Compound  Case  Theory  Remark  C_Q(¹⁷O) [MHz]
amorphous InGaZnO4 (cooled at 3 K/ps)  O atom (bonded to 2 In and 2 Ga; 3.39 Å from the defect) at an O vacancy (charge 0; the missing O was bonded to 1 In, 1 Ga and 2 Zn; nearest metals Ga at 1.5 Å, Zn at 1.5 Å, In at 2.2 Å, Zn at 2.5 Å and Zn at 3.6 Å)  LAK on r2SCAN geometries  such values missed their lab check; a learned potential made the glass  -1.74